Calculated properties

orthorhombic neodymium ferrite by r2SCAN+U → maximum altermagnetic splitting ΔE_max 0.07 eV, average altermagnetic spin splitting 0.010 eV, energy by which the lowest altermagnetic ordering is favored over its best non-AM competitor 32.1 meV per magnetic atom
P2S8 in P1 by DFT-r2SCAN → calculated min. direct gap 1.97 eV